TiMn4Sn [F-43m, cubic] by DFT-r2SCAN → Fermi-level DOS including spin-orbit effects 0.85 per eV per atom